Formula  Symmetry  Case  Method  Result
hexagonal Ir1 Sn1 U1  #189  193Ir Mössbauer effect  r²SCAN  site-averaged isomer shift δ_IS (rel. to Ir metal) 1.07 mm/s
tetragonal Hf3 In1 Pd4  #123  -  r²SCAN  unsigned quadrupole coupling constant (QCC) of In 8.44 MHz; highest In NQR frequency 1.41 MHz
orthorhombic Cu5 Pd6 Zn1  #65  -  r²SCAN  DOS(E_F) 0.24 per eV per atom
tetragonal Al1 Mn1 Zn2  #123  -  r²SCAN  saturation magnetization 0.63 T; electron spin polarisation at ε_F -22 %
rhombohedral As1 Ca2 I1  #166  -  r2SCAN+rVV10  ⟨q_Bader⟩(Ca) 1.45 e; ⟨q_Bader⟩(As) -2.03 e; ⟨q_Bader⟩(I) -0.86 e
WPd7  I4/mmm  -  r²SCAN  W-5d N(E_F) per eV per W atom 1.75; Pd-4d N(E_F) per eV per Pd atom 0.48
hexagonal Hf3 P2 Ru3 Si1  #189  -  r²SCAN  interband part of Im ε(ω) at a photon energy of 3 eV 19; interband part of Im ε(ω) at a photon energy of 5 eV 11
monoclinic As2 Ba1 Ga2  #14  -  r2SCAN+rVV10  hydrostatic pressure coefficient of the energy gap 27.4 meV/GPa; calculated band-gap deformation potential dE_g/d ln V -1.20 eV; calculated volume deformation potential of the minimum direct band gap -1.33 eV; K 44.0 GPa
orthorhombic Eu4 Ge4 O11  #35  -  r²SCAN  Eu-5d N(E_F) per eV per Eu atom 0.040; Eu-4f N(E_F) per eV per Eu atom 4.21; Ge-4s N(E_F) per eV per Ge atom 0.078; Ge-4p N(E_F) per eV per Ge atom 0.040; O-2p N(E_F) per eV per O atom 0.074
CsAlP2TeS6  C2  -  r2SCAN+rVV10  ΔE_hull 53 meV/atom; energy of cohesion 3.65 eV/atom; crystallographic density D_x 2.96 g/cc; formation energy per atom including spin-orbit coupling -0.689 eV/atom
trigonal F6 Mn2 Ra1  #162  -  r2SCAN+U  occupation n_3d per Mn atom 5.1; occupied Mn 3d band centre relative to the VBM -1.89 eV; occupation n_2p per F atom 5.8; occupied F 2p band centre relative to the VBM -4.39 eV
rhombohedral Al8 Mg1 Pd6  #148  -  r²SCAN  reflectance at a wavelength of 450 nm 40 %; reflectance at a wavelength of 550 nm 52 %; reflectance at a wavelength of 633 nm 50 %; reflectance at a wavelength of 650 nm 50 %
hexagonal N2 Sr1 Th1  #194  -  r2SCAN + spin-orbit coupling  hole-band spin splitting 0.00 meV; spin-splitting parameter α of the valence band 0.00 eV Å; spin splitting of the conduction band 0.00 meV; SOC-induced spin-splitting parameter α (conduction band) 0.00 eV Å
trigonal Au2 Bi6 Pt1  #162  -  r2SCAN+rVV10  ρλ product along the least favorable axis 19.1 ×10⁻¹⁶ Ω m²
TaSb3O8  P1  -  r2SCAN shifted to the HSE06 gap  static refractive index n(0) 2.19; optical permittivity ε_opt 4.81; 589 nm refractive index 2.27; long-wavelength birefringence 0.107; optical birefringence at 589 nm 0.124; Abbe coefficient 21
monoclinic C12H11ClN2O3  #4  -  r2SCAN+rVV10  occupation n_2p per N atom 3.5; occupied N 2p band centre relative to the VBM -5.39 eV; occupation n_3p per Cl atom 5.1; occupied Cl 3p band centre relative to the VBM -3.55 eV
trigonal Cs2 Gd1 S4 Y1  #164  -  r2SCAN+rVV10  in-plane (ab) electron effective mass 0.55 m_e; electron mass parallel to the c-axis 0.58 m_e
Sr4CrTa3O12  Im-3m  -  HSE06  calculated energy gap for one spin direction 4.36 eV
orthorhombic Au1 Ba1 La1 S1 Se2  #63  -  r2SCAN+rVV10  hydrostatic pressure coefficient of the energy gap -28.3 meV/GPa; calculated band-gap deformation potential dE_g/d ln V 1.49 eV; calculated volume deformation potential of the minimum direct band gap -1.18 eV; K 52.8 GPa
monoclinic Ag1 Te1  #12  -  r2SCAN+rVV10  reflectance at a wavelength of 450 nm 40 %; reflectance at a wavelength of 550 nm 34 %; reflectance at a wavelength of 633 nm 30 %; reflectance at a wavelength of 650 nm 30 %
monoclinic Cl6 Fe2 Na1 Rb1  #15  -  r2SCAN+U+rVV10  calculated minimum direct energy gap 3.09 eV
triclinic Eu1 Na1 O8 Se2  #2  -  r²SCAN  V/N 13.8 Å3/atom
tetragonal F6 Mn1 Sr2  #136  -  r2SCAN+U  unsigned quadrupole coupling constant (QCC) of Mn 20.3 MHz; highest Mn NQR frequency 5.96 MHz
Sc2SiO5  I41/amd  -  r²SCAN  VB1–VB2 splitting 0.00 eV